Task: estimate the hybrid DFT (HSE06) result for the Hᵢ–Feᵢ complex in diamond cubic elemental silicon (charge 0, spin 3/2, about Cs symmetry, nucleus: Si with 4 Si at 2.34 to 2.42 Å and 1 Fe at 2.49 Å, 2.49 Å from the atom with the most spin).
Answer: net spin on the atom (in its Voronoi cell) 0.020 electrons, net s spin on the atom (in its PAW sphere) -0.002 electrons, net p spin on the atom (in its PAW sphere) 0.004 electrons and net d spin on the atom (in its PAW sphere) 0.003 electrons

Task: estimate the r2SCAN on HSE06 geometries result for the F_O defect in monoclinic hafnium(IV) oxide (P2₁/c) (charge 0, spin 1/2, on the O site with 3 Hf at a mean 2.08 Å, about C1 symmetry, nucleus: F with 3 Hf at 2.18 to 2.26 Å and 1 O at 2.48 Å, part of the defect, 2.21 Å from the atom with the most spin).
Answer: net spin on the atom (in its Voronoi cell) 0.009 electrons

Task: estimate the PBEsol on HSE06 geometries result for the Oᵢ–B_C complex in 4H-carborundum (4H polytype, charge +2, spin 1/2, on the quasi-cubic site of C, about Cs symmetry, nucleus: Si with 4 C at 1.88 to 1.90 Å, 2.91 Å from the atom with the most spin).
Answer: net spin on the atom (in its Voronoi cell) 0.008 electrons